Formula & Space group & Case & Method & Cutoff frequency for 50% of the phonon heat transport in 100 nm grains [cm^-1] & Cutoff frequency for 90% of the phonon heat transport in 100 nm grains [cm^-1] \\
\hline
Ca$_{4}$P$_{2}$Te & Fd$\bar{3}$m & at T = 300 K & r²SCAN+rVV10 & 79 & 140 \\